DFT results

Al3Ni2 (No. 164), tungsten diffusing by the vacancy mechanism, substituting for Ni, as a complex with a vacant Ni site
functional: r2SCAN meta-GGA
remark: not checked against measurements; an upper bound; activation energies built on it missed their lab check
barrier to migration parallel to the (001) plane: 2.58 eV
upper-bound activation energy for migration in three dimensions: 3.23 eV
highest transition-state energy among the impurity hops, referenced to the ground-state impurity–vacancy complex: 2.22 eV

RhAl (Pm-3m), Sn migration by the vacancy mechanism, starting from Sn on Rh's site and a vacancy of Rh, whose lowest pair has Sn moved to Al's site
functional: RPBE on r2SCAN geometries
remark: not checked against measurements; an upper bound; activation energies built on it missed their lab check
activation energy for migration in three dimensions: 3.17 eV
highest transition-state energy among the impurity hops, referenced to the ground-state impurity–vacancy complex: 0.95 eV

CuAl2 (I4/mcm), Re migration by the vacancy mechanism, on Al's site, paired with a vacancy of Al
functional: PBEsol on r2SCAN geometries
remark: not checked against measurements; activation energies built on it missed their lab check
barrier to migration parallel to the (110) plane: 1.24 eV
upper-bound activation energy for migration in three dimensions: 1.42 eV
highest transition-state energy among the impurity hops, referenced to the ground-state impurity–vacancy complex: 1.24 eV

palladium silicide (No. 189), Ag_i diffusion
functional: optB86b-vdW on r2SCAN geometries
remark: not checked against measurements; the whole cell distorts, so it may depend on the cell's size
barrier to migration parallel to the (001) plane: 3.39 eV
upper-bound activation energy for migration in three dimensions: 3.39 eV
formation energy of the highest transition state for Ag migration, referenced to bulk Ag: 4.36 eV

ZrSi2 (Cmcm), Nb migration by the interstitial mechanism, axes c < a < b
functional: RPBE on r2SCAN geometries
remark: not checked against measurements
energy barrier for migration parallel to [100]: 1.84 eV
barrier to migration parallel to the (010) plane: 1.93 eV
upper-bound activation energy for migration in three dimensions: 4.16 eV
formation energy of the highest transition state for Nb migration, referenced to bulk Nb: 4.25 eV

zircon (ZrSiO4), vacancy-assisted diffusion of substitutional sulfur on oxygen sites, path: the lowest for long-range travel, charge +2
functional: r2SCAN meta-GGA
remark: not checked against measurements
migration barrier: 2.50 eV
migration volume (positive if pressure raises the barrier): 4.6 Å^3
slope of migration energy vs. tensile biaxial strain in the (001) plane: -11 meV/%
(∂Em/∂ε)_min over orientations, uniaxial stress along [100], tension positive: -146 meV/%
maximum strain derivative of the migration barrier over orientations, uniaxial stress along [100] (tensile strain positive): 135 meV/%

diffusion of the interstitial O along the coincidence interface of Si-terminated CoSi2(111) with Si-terminated 3C-SiC(111), 9:13 coincidence cell, rotation angle 13.9°, SiC strained by 1.5% and 1.5%
functional: r2SCAN meta-GGA
remark: this method missed its lab check; an idealized interface; some host atoms leave their sites in the lowest form
migration activation energy Ea,m parallel to [-101]: 2.47 eV
migration activation energy Ea,m parallel to [1-21]: 2.47 eV
excess migration barrier over bulk for the easiest direction: 1.32 eV
migration barrier in the easiest direction minus the bulk's, plus the segregation energy: -0.76 eV

TiC (Fm-3m), Bi migration by the vacancy mechanism, on C's site, paired with a vacancy of C
functional: RPBE on r2SCAN geometries
remark: not checked against measurements; activation energies built on it missed their lab check
activation energy for migration in three dimensions: 2.88 eV
highest transition-state energy among the impurity hops, referenced to the ground-state impurity–vacancy complex: 1.58 eV

tantalum disilicide (No. 180), Re_i diffusion
functional: optB86b-vdW on r2SCAN geometries
remark: not checked against measurements
activation energy for migration in three dimensions: 1.65 eV
formation energy of the highest transition state for Re migration, referenced to bulk Re: 5.74 eV

diffusion of the pair of substitutional S and a vacancy on Co sites in bulk fluorite CoSi2
functional: RPBE
remark: not checked against measurements; a path might leave an antisite behind
migration energy: 2.10 eV

diffusion of the interstitial B along the Σ3 (112)[1-10] symmetric tilt grain boundary in L12 Al3Sc
functional: r2SCAN meta-GGA
remark: not checked against measurements; a path might leave an antisite behind
migration activation energy Ea,m parallel to [11-1]: 1.92 eV
excess migration barrier over bulk for the easiest direction: -0.33 eV
migration barrier in the easiest direction minus the bulk's, plus the segregation energy: -1.54 eV

PtAl2 (Fm-3m), In migration by the vacancy mechanism, on Al's site, paired with a vacancy of Al
functional: r2SCAN meta-GGA
remark: not checked against measurements; activation energies built on it missed their lab check
activation energy for migration in three dimensions: 1.02 eV
highest transition-state energy among the impurity hops, referenced to the ground-state impurity–vacancy complex: 0.76 eV

hafnium (No. 194), lithium diffusing by the vacancy mechanism, substituting for Hf, as a complex with a vacant Hf site
functional: optB86b-vdW on r2SCAN geometries
remark: not checked against measurements
barrier to migration parallel to the (001) plane: 0.84 eV
upper-bound activation energy for migration in three dimensions: 0.94 eV
highest transition-state energy among the impurity hops, referenced to the ground-state impurity–vacancy complex: 0.61 eV
binding energy of the solute–vacancy pair (positive values mean binding): 0.01 eV

rhodium silicide (No. 62), germanium diffusing by the vacancy mechanism, substitutional on the Si site, paired with a Si vacancy, b < a < c setting
functional: PBEsol on r2SCAN geometries
remark: not checked against measurements; activation energies built on it missed their lab check
energy barrier for migration parallel to [010]: 1.05 eV
upper-bound activation energy for migration in three dimensions: 2.14 eV
highest transition-state energy among the impurity hops, referenced to the ground-state impurity–vacancy complex: 1.05 eV

iridium oxide (No. 136), bismuth diffusing by the vacancy mechanism, substituting for Ir, as a complex with a vacant Ir site
functional: r2SCAN meta-GGA
remark: not checked against measurements; activation energies built on it missed their lab check
energy barrier for migration parallel to [001]: 5.09 eV
upper-bound activation energy for migration in three dimensions: 5.18 eV
highest transition-state energy among the impurity hops, referenced to the ground-state impurity–vacancy complex: 3.14 eV

vanadium aluminum carbide (No. 194), nickel diffusing by the vacancy mechanism, substituting for Al, as a complex with a vacant Al site
functional: PBEsol on r2SCAN geometries
remark: not checked against measurements; activation energies built on it missed their lab check
barrier to migration parallel to the (001) plane: 0.87 eV
highest transition-state energy among the impurity hops, referenced to the ground-state impurity–vacancy complex: 0.87 eV